{"formula": "aluminum nitride AlN", "case": "substitutional Si impurity at the Al site, charge 0, spin 1/2, about Cs symmetry, nucleus: Al with 4 N at 1.88 to 1.90 Å, 3.15 Å from the atom with the most spin", "xc": "PBEsol on HSE06 geometries", "remark": "this charge is never the stable one; the isotropic part lacks core polarization", "isotropic ²⁷Al hyperfine coupling a [MHz]": 72.7, "axial ²⁷Al hyperfine coupling b (A∥ = a + 2b) [MHz]": 1.85}
{"formula": "α-Al₂O₃", "case": "substitutional F impurity at the O site, charge 0, spin 1/2, about C2 symmetry, nucleus: Al with 6 O at 1.82 to 1.99 Å, 2.76 Å from the atom with the most spin, mean of 2 alike", "xc": "DD-PBE0 on HSE06 geometries", "remark": "this charge is never the stable one; the isotropic part lacks core polarization", "isotropic ²⁷Al hyperfine coupling a [MHz]": 33.6, "axial ²⁷Al hyperfine coupling b (A∥ = a + 2b) [MHz]": 1.43}
{"formula": "monoclinic indium gallium zinc oxide InGaZnO₄", "sg": "P2/m, #10", "case": "substitutional Al impurity at the Ga site neighboring an O self-interstitial, Ga and Zn ordered in rows, charge +1, spin 1/2, about Cs symmetry, nucleus: Al with 5 O at 1.81 to 1.95 Å, part of the defect, 1.95 Å from the atom with the most spin", "xc": "DD-PBE0 on HSE06 geometries", "remark": "the isotropic part lacks core polarization", "isotropic ²⁷Al hyperfine coupling a [MHz]": -6.13, "axial ²⁷Al hyperfine coupling b (A∥ = a + 2b) [MHz]": 0.99}
{"formula": "beta-Si₃N₄", "sg": "P6₃/m, #176", "case": "substitutional Al impurity at the Si site neighboring an O interstitial defect, charge +1, spin 1, about C1 symmetry, nucleus: Al with 4 N at 1.79 to 1.95 Å and 1 O at 1.92 Å, part of the defect, 1.88 Å from the atom with the most spin", "xc": "r2SCAN on HSE06 geometries", "remark": "the isotropic part lacks core polarization", "isotropic ²⁷Al hyperfine coupling a [MHz]": -20.3, "axial ²⁷Al hyperfine coupling b (A∥ = a + 2b) [MHz]": -0.15}